SrCe2Au6Ge6 [Fmmm] was studied in GGA-PBEsol (remark: doubtful: the cell and its end members may not have kept one structure), where its energy of mixing from CeAu2Ge2 and SrAu2Ge2 in the I4/mmm structure equals 3.743 meV/atom.